Calculated properties

HSE03 predicts that ZnPd2Cu [Fm-3m, no. 225] ((110) biaxial strain, ε = -0.8%) has a volume of 13.7 Å³/atom.

r²SCAN predicts that NbTaMo4 [Cmm2] has a density of states within about 0.2 eV of the Fermi level of 0.515 states/eV per atom.

PET-MAD-S 1.6 (machine-learned potential) predicts that Al2SiS [I-42d, no. 122] ([100] axis strained uniaxially by -2%) has a mean lattice thermal conductivity at 300 K of 26.21 W/(m K), a lattice thermal conductivity across the c axis at 300 K of 26.71 W/(m K), a lattice thermal conductivity along the c axis at 300 K of 25.20 W/(m K) and a mean lattice thermal conductivity at 300 K with a single isotope of each element of 26.43 W/(m K).

MACE-MPA-0 (machine-learned potential) predicts that CaCuGeH [P4/nmm, no. 129] has a volume of 16.0 Å³/atom.

rev-vdW-DF2 predicts that In3AlP2Sb2 [Cmm2] (remark: doubtful: it includes the strain energy of another functional's geometry) has a formation energy of -0.14 eV/atom.

mBJ gives YScIn2N4 [P2/m, no. 10] (remark: doubtful) a hole mass (harmonic mean over directions) of 0.507 m_e.

PBEsol on HSE06 bands + spin-orbit coupling gives Li2PtH4 [I4/mmm, no. 139] an electron mobility at 300 K (mean over directions) of 93.99 cm²/(V s), an electron mobility at 300 K (in the basal plane) of 108.1 cm²/(V s) and an electron mobility at 300 K (along c) of 65.81 cm²/(V s).

LDA gives HfSiO4 [I41/amd] (-1% biaxial strain in the (110) plane) an energy relative to the unstrained cell of 2.591 meV/atom and a mean in-plane stress, positive in tension of -3.632 GPa.